Computed values

Li2TeI6 [R-3], sheet, 1 layer
functional: LDA
electron affinity: 4.46 eV

SrLaAgSe3 [P21/m], (100) surface, 15.3 Å film
functional: HSE06
electron affinity: 3.60 eV

In₂Al₂BAs₅ [#160], (112̄0) surface plane, 6.0 Å film
functional: r2SCAN
electron affinity: 4.49 eV

indium sulfide (In₂S₃) [#8], two-dimensional structure, 3 layers
functional: rVV10
remark: doubtful
electron affinity: 5.40 eV

Cs₂SeCl₆ [#225], (1 1 0) surface plane, 14.5 Å film
functional: HSE12s
electron affinity: 3.69 eV

ordered CdS₀.₇₅Se₀.₂₅ [#12], (0 1 0) surface plane, 7.7 Å film
functional: BEEF-vdW
electron affinity: 5.12 eV

ordered InAs₀.₅Sb₀.₅ [#26], (1 1 0) surface plane, 3.9 Å film
functional: PBEsol
electron affinity: 3.70 eV

Ag₂CdGeSe₃Te [#8], (0 1 0) surface plane, 12.6 Å film
functional: PBEsol
electron affinity: 4.75 eV

VPO5, neutral V-on-P antisite in a sheet, 28-atom cell
functional: LDA
electron affinity: 6.42 eV

Cd₃Se₂Te [#9], (0 1 0) surface plane, 11.4 Å film
functional: r2SCAN
electron affinity: 4.23 eV

CeH2P2O6 [P-3m1], sheet, 1 layer
functional: r²SCAN+D4
electron affinity: 5.32 eV

barium molybdenum fluoride (BaMo₂F₈) [#71], (0 1 0) surface plane, 8.3 Å film
functional: WC
remark: not the ground state
electron affinity: 3.85 eV

Bi2AsS2 [C2/m], (010) surface, 4.0 Å film
functional: HSE06
electron affinity: 3.70 eV

barium thallium antimonide (BaTlSb) [#186], (101̄0) surface plane, 16.7 Å film
functional: PBEsol
electron affinity: 2.81 eV

WTe2, sheet
functional: PBEsol
electron affinity: 3.54 eV

ScTaO4 [Pmn21], (100) surface, 5.9 Å film
functional: HSE06
electron affinity: 2.14 eV

Mg₂NF [#141], (1 1 0) surface plane, 4.4 Å film
functional: PBEsol
electron affinity: 4.25 eV

HfS2Cl2 [C2/m], sheet, 1 layer
functional: optB86b-vdW
electron affinity: 4.41 eV

Na4TlI5 [Immm], (100) surface, 9.1 Å film
functional: WC
electron affinity: 1.86 eV

strontium tantalum oxide (SrTa₂O₆) [#12], (0 1 0) surface plane, 7.7 Å film
functional: HSEsol
electron affinity: 2.23 eV

barium scandium iridium oxide (BaScIrO₆) [#149], (112̄0) surface plane, 5.3 Å film
functional: r²SCAN+rVV10
electron affinity: 5.15 eV

thortveitite-type Ca2As2O7 [C2/m], (110) surface, 11.1 Å film
functional: r2SCAN
remark: doubtful: the cells may differ in a second way, such as a distortion that only some of them made, so their differences needn't come from the stated change
electron affinity: 2.34 eV

MnZn2N3 [Cmc21], (110) surface, 9.4 Å film
functional: HSE06
remark: not the ground state; doubtful
electron affinity: 4.07 eV

barium zinc phosphide (Ba₃Zn₂P₄) [#12], (0 1 0) surface plane, 4.3 Å film
functional: r²SCAN+D3(BJ)-ATM
electron affinity: 1.76 eV